Simulation summary

1. non-crystalline SiO₂ carrying 4.1 OH per nm² of surface, surface Si atom (bonded to 3 O, and to C of the adsorbate; 1.2 Å below the adsorbate-free surface's top heavy atom) beside reacted C2H2 (inserted into a surface Si-O bond), coverage 0.69 × 10¹⁴ cm⁻²: r2SCAN on r2SCAN+rVV10 geometries (remark: one small patch, and a learned potential made the glass; the surface is metastable, as it has a lower form; other products may be lower) ground-state q_Bader(Si) 3.13 e, Bader charge on core-ionised Si, counting the hole's positive charge 3.08 e
2. Br–Si(100)(2×1) with one Si–Br bond per dimer atom, surface Si atom (bonded to 4 Si; 3.3 Å below the surface's top heavy atom; one of 8 alike): r2SCAN on r2SCAN+rVV10 geometries ground-state q_Bader(Si) 0.05 e, Bader charge on core-ionised Si, counting the hole's positive charge -1.48 e